Calculated properties

Co3VSe2S2 [Cmm2]
functional: r2SCAN meta-GGA
electrons per atom (filled shells, S 3p): 4.6
band centre from the valence band top (filled shells, S 3p): -4.44 eV

Mg₂AgAu₂ [P4/mbm]
functional: r2SCAN meta-GGA
electrons per atom (filled shells, Ag 4d): 9.9
band centre from the Fermi level (filled shells, Ag 4d): -4.55 eV
electrons per atom (filled shells, Au 5d): 9.8
band centre from the Fermi level (filled shells, Au 5d): -5.03 eV

NiAu₂Zn₅ [I4/mmm]
functional: r2SCAN meta-GGA
electrons per atom (filled shells, Ni 3d): 9.1
band centre from the Fermi level (filled shells, Ni 3d): -1.70 eV
electrons per atom (filled shells, Au 5d): 9.8
band centre from the Fermi level (filled shells, Au 5d): -5.15 eV
electrons per atom (filled shells, Zn 3d): 10
band centre from the Fermi level (filled shells, Zn 3d): -7.88 eV

C12H8Cl5NO [P-1]
functional: r²SCAN+rVV10
electrons per atom (filled shells, N 2p): 3.6
band centre from the valence band top (filled shells, N 2p): -4.53 eV
electrons per atom (filled shells, Cl 3p): 5.0
band centre from the valence band top (filled shells, Cl 3p): -3.62 eV

La₂Zn₄InGa₃ [P-4m2]
functional: r2SCAN meta-GGA
electrons per atom (filled shells, La 5d): 2.4
band centre from the Fermi level (filled shells, La 5d): -2.21 eV
electrons per atom (filled shells, La 4f): 0.2
band centre from the Fermi level (filled shells, La 4f): -1.53 eV
electrons per atom (filled shells, Zn 3d): 9.9
band centre from the Fermi level (filled shells, Zn 3d): -7.55 eV

La₃IrZn [Fmmm]
functional: r2SCAN meta-GGA
electrons per atom (filled shells, La 5d): 2.4
band centre from the Fermi level (filled shells, La 5d): -1.88 eV
electrons per atom (filled shells, La 4f): 0.2
band centre from the Fermi level (filled shells, La 4f): -1.68 eV
electrons per atom (filled shells, Ir 5d): 8.0
band centre from the Fermi level (filled shells, Ir 5d): -2.80 eV

CaInGa₄ [P6/mmm]
functional: r2SCAN meta-GGA
electrons per atom (filled shells, In 5s): 1.1
band centre from the Fermi level (filled shells, In 5s): -5.08 eV
electrons per atom (filled shells, In 5p): 1.8
band centre from the Fermi level (filled shells, In 5p): -4.63 eV
electrons per atom (filled shells, Ga 4s): 1.2
band centre from the Fermi level (filled shells, Ga 4s): -5.89 eV

CaPt2Zn2 [I4/mmm]
functional: r2SCAN meta-GGA
electrons per atom (filled shells, Pt 5d): 9.4
band centre from the Fermi level (filled shells, Pt 5d): -3.14 eV
electrons per atom (filled shells, Zn 3d): 10
band centre from the Fermi level (filled shells, Zn 3d): -7.27 eV